Simulation summary

A surface Al atom (bonded to F and 3 O; 1.6 Å below the adsorbate-free surface's top heavy atom) beside intact adsorbed AlMe2Cl on am-Al2O3 with a surface F concentration of 7.2 at./nm² (adsorbed at a surface density of 0.90 × 10¹⁴ per cm²) was studied in PBEsol ΔSCF on r2SCAN+rVV10 geometries (remark: its lab check passed, but had no case like this; one small patch, and a learned potential made the glass; the surface is metastable, as it has a lower form; its calibration, in a metal, may not carry over; a bond of the surface opens), where its core-level Al 2p3/2 binding energy (from the vacuum level of the adsorbate-free surface, calibrated to one measured line) equals 80.79 eV.